Simulation summary

Al₄NPAs₂ (space group Amm2)
functional: r2SCAN
calculated band gap: 0.00 eV

InScS₃ (space group R3c)
functional: HSE06
calculated band gap: 2.71 eV

AuSr₂O₂Br (space group R-3m)
functional: r²SCAN+D3(BJ)-ATM
calculated band gap: 2.92 eV

CuReO4 (space group I-4)
functional: DD-r²SCANH
calculated band gap: 3.62 eV